GGA-PBEsol predicts that tetragonal MgBeGe₂P₄ [I4̄] (cell parameters taken from MgBeSi₂P₄) has a Voigt–Reuss–Hill shear modulus of 42.13 GPa, a Hill-averaged Young's modulus of 110.2 GPa, a C11 of 133.9 GPa, a C12 of 72.93 GPa and a C13 of 78.19 GPa.
SevenNet-0 (machine-learned potential) gives trigonal BaNiBiO₆ [P312] a Voigt–Reuss–Hill shear modulus of 28.65 GPa, a Hill-averaged Young's modulus of 76.70 GPa, a C11 of 137.7 GPa, a C12 of 79.27 GPa, a C13 of 53.42 GPa and a C33 of 92.42 GPa.
PET-OMAD-S (machine-learned potential) gives Zr2Ir2InAl [P-6m2] a Voigt–Reuss–Hill shear modulus of 32.47 GPa, a Hill-averaged Young's modulus of 91.27 GPa, a C11 of 257.7 GPa, a C12 of 176.6 GPa, a C13 of 115.6 GPa and a C33 of 176.9 GPa.
PET-OMat-S (machine-learned potential) gives ZrHfSi [I4/mmm] a Voigt–Reuss–Hill shear modulus of 54.81 GPa, a Hill-averaged Young's modulus of 142.6 GPa, a C11 of 161.3 GPa, a C12 of 109.1 GPa, a C13 of 78.39 GPa and a C33 of 222.8 GPa.